DFT results

spinel zinc thioaluminate; HSEsol; magnetization M: 0.0 Bohr magnetons per atom